First-principles data

* InBiS3 in Pnma, (103)-oriented surface, S-terminated, with 3 S beneath, from the bulk band edges: HSE06 hybrid DFT IP 6.89 eV
* CuLa2SbS5 in Ima2, (100)-oriented surface, terminated by half a layer of LaSbS, with 2 S beneath, from the bulk band edges: HSE06 hybrid DFT IP 5.29 eV
* GaBiTeO6 in P312, (11-20)-oriented surface, terminated by half a layer of O, with half a layer of O and O beneath, from the bulk band edges: HSE06 hybrid DFT IP 7.21 eV
* lead aluminate in Ama2, (010)-oriented surface, Pb-terminated, with 2 O beneath, from the bulk band edges: r2SCAN meta-GGA IP 6.20 eV
* scandium(III) selenide in Fddd, (001)-oriented surface, ScSe2-terminated, with Sc2Se2 beneath, from the bulk band edges: r2SCAN meta-GGA IP 5.33 eV
* Sr2Si5N8 in Pmn21, (100)-oriented surface, terminated by half a layer of Si2N4, with Sr2Si3N4 beneath, from the bulk band edges: r2SCAN meta-GGA IP 5.60 eV
* Cr2SeS3 in P3m1, (0001) surface, ending in S over Cr, S and Se, from the bulk band edges: HSE06 hybrid DFT IP 6.44 eV
* AgBiZrS4 in Imma, (011) surface, ending in half a plane of Bi over Ag, from the bulk band edges: r2SCAN meta-GGA IP 5.08 eV
* kesterite-type copper zinc germanium sulfide, (112)-oriented surface, terminated by 3 S (out of 4 S), with Cu2ZnGe beneath, from the bulk band edges: r2SCAN meta-GGA IP 5.69 eV
* double perovskite UMgBa2O6, (100)-oriented surface, terminated by half a layer of Ba2O2, with MgUO4 beneath, from the bulk band edges: r2SCAN meta-GGA IP 4.20 eV
* LaY15O24 in C2, (001) surface, ending in YO2 over O, from the bulk band edges: r2SCAN meta-GGA IP 5.11 eV
* Mo2MgO4 in Fd-3m, (100)-oriented surface, terminated by half a layer of Mo2O4, with Mg beneath, from the bulk band edges: HSE06 hybrid DFT IP 5.68 eV
* Zn3HgS4 in Pmn21, (100)-oriented surface, HgZnS2-terminated, with S beneath, from the bulk band edges: r2SCAN meta-GGA IP 6.03 eV
* LiLa2HO3 in Immm, (101) surface, ending in half a plane of LiO over O, from the bulk band edges: r2SCAN meta-GGA IP 4.29 eV
* AlBa2S4 in P-1, (001)-oriented surface, Ba-terminated, with S beneath, from the bulk band edges: r2SCAN+rVV10 IP 3.87 eV
* Cu4Y4K2Se9 in C2/m, (001)-oriented surface, Se-terminated, with Y, Se and Cu beneath, from the bulk band edges: r2SCAN meta-GGA IP 4.52 eV
* KB5O7(OH)2·H2O in P21/c, (001)-oriented surface, H-terminated, with O (out of B2O), O2H (out of O3H), half a layer of O, O (out of O3H), B, B (out of BO), 2 B and O beneath, from the bulk band edges: r2SCAN+rVV10 IP 8.36 eV
* PdSr2O3 in Immm, (101)-oriented surface, Sr-terminated, with O beneath, from the bulk band edges: HSE06 hybrid DFT IP 3.03 eV
* Zn3Ba2As2O2 in I4/mmm, (101)-oriented surface, ZnO-terminated, with As beneath, from the bulk band edges: HSE06 hybrid DFT IP 4.55 eV
* CrRb3F7 in P4/mbm, (100)-oriented surface, Rb-terminated, with F beneath, from the bulk band edges: HSE06 hybrid DFT IP 7.45 eV
* Zn5TeSe4 in R3m, (11-20) surface, ending in Zn5TeSe4 over Zn5TeSe4, from the bulk band edges: HSE06 hybrid DFT IP 5.39 eV
* SrCu2GeS4 in P3221, (0001) surface, ending in half a plane of Sr over S, from the bulk band edges: HSE06 hybrid DFT IP 4.31 eV
* GaIn2As3 in I-4m2, (001)-oriented surface, terminated by half a layer of Ga, with As beneath, from the bulk band edges: r2SCAN+rVV10 IP 4.95 eV
* TiBa2Se4 in P21/m, (010)-oriented surface, Se-terminated, with Ba2TiSe2 beneath, from the bulk band edges: HSE06 hybrid DFT IP 6.11 eV